First-principles data

formula & symmetry & case & functional & r2SCAN molecular adsorption energy of H$_{2}$ [eV] \\
\hline
GdNi$_{2}$Sn & Pmma & (001) face & DFT-r2SCAN & -0.13 \\
CuGa5O8 & F-43m & (100) surface & DFT-r2SCAN & -0.20 \\
NSiTi$_{3}$ & Cmcm & (130) face & DFT-r2SCAN & -0.54 \\
Ba$_{2}$MoO$_{4}$ & I4/mmm & (001) face & DFT-r2SCAN & -0.10 \\
MgHg3S4 & I-42m & (102) surface & DFT-r2SCAN & -0.13 \\
CuAsO4 & C2/c & (110) surface & DFT-r2SCAN & -0.07 \\
Al$_{3}$CoGd$_{3}$Si$_{2}$ & P-62m & (10-10) face & DFT-r2SCAN & -0.26 \\
gadolinium orthoferrite (GdFeO3) & - & (121) surface & DFT-r2SCAN & -0.13 \\
Sc$_{5}$SiTe$_{4}$ & I4/m & (001) face & DFT-r2SCAN & -0.21 \\
Mg2TiO4 & P4122 & (110) surface & DFT-r2SCAN & -0.13 \\
BiErO$_{3}$ & Ibca & (111) face & DFT-r2SCAN & -0.13 \\
anti-ThCr2Si2-type BiLa$_{2}$O$_{2}$ & - & (103) face & DFT-r2SCAN & -0.08 \\
BiO$_{7}$Ti$_{8}$ & Cmmm & (010) face & DFT-r2SCAN & -0.19 \\
Ge$_{2}$NiY & Cmcm & (131) face & DFT-r2SCAN & -0.40 \\
Mg$_{2}$NiSc & Cmcm & (010) face & DFT-r2SCAN & -0.10 \\
Mg2IrSn & P63/mmc & (0001) surface & DFT-r2SCAN & -0.06 \\
Pr2TeS & R3m & (01-12) surface & DFT-r2SCAN & -0.24 \\
Ho3Cu7Si4 & C2/m & (112) surface & DFT-r2SCAN & -0.20 \\
BiInO3 & Pna21 & (100) surface & DFT-r2SCAN & -0.08 \\
N$_{3}$Sc$_{4}$Sn & P6$_{3}$/mmc & (10-10) face & DFT-r2SCAN & -0.17 \\
pyrochlore erbium dititanate & - & (211) face & DFT-r2SCAN & -0.36 \\
Mn6FeSnN2 & Fm-3m & (100) surface & DFT-r2SCAN & -0.36 \\
CoSc$_{2}$Sn$_{6}$ & Cmmm & (010) face & DFT-r2SCAN & -0.23 \\
Sc$_{4}$SiTe$_{3}$ & P2/c & (10-1) face & DFT-r2SCAN & -0.21 \\